First-principles data

We ran r2SCAN+rVV10 on orthorhombic Cs2MgTe2 (Ibam) and found that its enthalpy of formation is -1.29 eV per atom.
When monoclinic Tl3OsCl7 (Cm) is calculated with r2SCAN+rVV10, the enthalpy of formation is -0.96 eV per atom.
We ran r²SCAN on tetragonal Zr5Mn4Au (P4/mmm) and found that its enthalpy of formation is -0.13 eV per atom.
We ran r2SCAN+rVV10 on tetragonal RbMg4As2P (P4/mmm) and found that its enthalpy of formation is -0.80 eV per atom.
When tetragonal Ca2BiF2 (I4/mmm) is calculated with r²SCAN, the enthalpy of formation is -2.94 eV per atom.
We ran r²SCAN on Pt7InP2 (I4/mmm) and found that its enthalpy of formation is -0.45 eV per atom.
We ran r2SCAN+rVV10 on monoclinic TiSnTe6 (C2/m) and found that its enthalpy of formation is -0.38 eV per atom.
We ran r²SCAN on rhombohedral Mg2Pd4AuTe (R-3m) and found that its enthalpy of formation is -0.50 eV per atom.
When rhombohedral TlReF6 (R-3m) is calculated with r²SCAN, the enthalpy of formation is -2.30 eV per atom.
We ran r2SCAN+U on Cs2MnO4 (Cc) and found that its enthalpy of formation is -1.67 eV per atom.
When cubic Be4B6O12Se (I-43m) is calculated with r²SCAN, the enthalpy of formation is -2.60 eV per atom.
We ran r2SCAN+rVV10 on rhombohedral YAgTe2 (R-3m) and found that its enthalpy of formation is -0.93 eV per atom.
When monoclinic MgAu2In (Pm) is calculated with r²SCAN, the enthalpy of formation is -0.41 eV per atom.
We ran r²SCAN on rhombohedral HfNb2Be9 (R-3m) and found that its enthalpy of formation is -0.26 eV per atom.
When Zr2PTe2 (R-3m) is calculated with r2SCAN+rVV10, the enthalpy of formation is -1.29 eV per atom.
We ran r2SCAN+rVV10 on cubic Cs2NpAt6 (Fm-3m) and found that its enthalpy of formation is -1.26 eV per atom.
We ran r2SCAN+U on Ba2Cu(PO4)2 (C2/m) and found that its enthalpy of formation is -2.77 eV per atom.
When HfAu2Zn8 (Immm) is calculated with r²SCAN, the enthalpy of formation is -0.14 eV per atom.
When cubic Ti2FeCu (Fm-3m) is calculated with r²SCAN, the enthalpy of formation is -0.13 eV per atom.
We ran r²SCAN on tetragonal Pt2MnGa (P4/mmm) and found that its enthalpy of formation is -0.71 eV per atom.
We ran r²SCAN on orthorhombic Ca2LaAu (Pnma) and found that its enthalpy of formation is -0.45 eV per atom.
We ran r2SCAN+U on triclinic Sr3LaBiCu2HgO10 (P1) and found that its enthalpy of formation is -2.08 eV per atom.
We ran r²SCAN on Ag2Au4Zn5 (C2/m) and found that its enthalpy of formation is -0.12 eV per atom.
When tetragonal K4OIBr (I4mm) is calculated with r2SCAN+rVV10, the enthalpy of formation is -1.59 eV per atom.